r²SCAN+rVV10 run on HfMo3Se2Te6 in P3m1 (remark: without LO-TO splitting) finished: highest Γ-point phonon frequency = 306 cm^-1
HSE06+D3 run on BFCl2 in Cmcm (remark: without LO-TO splitting) finished: highest Γ-point phonon frequency = 1282 cm^-1
DFT-r2SCAN run on In4PSb3 in No. 160, -4.5% equibiaxial strain in (0001) (remark: without LO-TO splitting) finished: highest Γ-point phonon frequency = 309 cm^-1
HSE06+D3 run on CaN2Cl2 in No. 12 (remark: without LO-TO splitting) finished: highest Γ-point phonon frequency = 2553 cm^-1